DFT results

[PBE0-D3(BJ)//ωB97X-D3(BJ)] reactant complex of the gas-phase abstraction Ru(cymene)(chd) + H → Ru(cyclo[CH2CHCHCHCHCH])(cymene) + H2, doublet; chd: 1,3-cyclohexadiene, cymene: p-cymene (remark: not checked against measurements): ΔH_298 with respect to the isolated reactants = -78.7 kJ/mol
[ωB97M-V//ωB97X-D3(BJ)] gaseous InH2Et, name: ethyldihydridoindium: C 2p weight in the hole orbital created by vertical ionization = 54 %, H 1s weight in the hole orbital created by vertical ionization = 25 %, In 5p weight in the hole orbital created by vertical ionization = 15 %, RMS radius of the orbital vacated by vertical ionization = 1.9 Å
[scalar-relativistic ωB97M-V] neutral Ar atom interacting with a neutral Pd atom in vacuum, head-on approach along the lowest potential curve found, at the stated c.m. energy (remark: not checked against measurements): internuclear separation at closest approach for E = 1 eV = 2.015 Å, internuclear separation at closest approach for E = 3 eV = 1.813 Å, internuclear separation at closest approach for E = 10 eV = 1.563 Å, internuclear separation at closest approach for E = 30 eV = 1.312 Å, internuclear separation at closest approach for E = 100 eV = 1.030 Å, internuclear separation at closest approach for E = 300 eV = 0.804 Å
[HSE06 on r2SCAN geometries] amorphous In-Ga oxide (In:Ga = 1:5), O atom (neighbours Ga at 1.88 Å (which has 4 O), Ga at 1.98 Å (5 O), Ga at 2.10 Å (5 O), Ga at 2.23 Å (6 O); H at 2.25 Å; 2.25 Å from the defect) at interstitial H (charge 0; as H on metal; nearest metals Ga at 2.1 Å, Ga at 2.2 Å, Ga at 2.9 Å, Ga at 2.9 Å and In at 3.1 Å) (remark: a learned potential made the glass; the structure isn't a minimum in HSE06; this form is never the stable one in HSE06): atomic s spin population ρs in the PAW sphere = 0.004 electrons, l = 1 projected spin population in the atom's PAW augmentation sphere = 0.067 electrons